Computed values

threefold-coordinated N with a dangling bond (bonded to three Ga) near SiO2/GaN interfaces on polar GaN faces, 1.0 Å inside GaN from interface 2, SiO2/GaN on the (000-1) N face by HSE06 (remark: one site in one model; this method failed its lab check on Si and SiC) => transition level above valence band of GaN (0/-1) 1.68 eV